a-InGaZnO4 (cooling rate 270 K/ps), O atom (of a hydroxyl; neighbours Ga at 1.94 Å (which has 5 O), Zn at 2.05 Å (5 O); H at 0.967 Å; 0.97 Å from the defect) at interstitial H (charge -1; as a hydroxyl; nearest metals Zn at 2.4 Å, Ga at 2.4 Å, Ga at 2.8 Å, Ga at 3.4 Å and Ga at 3.6 Å)
functional: LAK on r2SCAN geometries
remark: such values missed their lab check; a learned potential made the glass; metals trap two of the electrons, and in HSE06 such forms are almost never as stable as charge +1; includes a lasting rearrangement of the glass
C_Q(¹⁷O): -6.57 MHz
EFG asymmetry parameter η: 0.72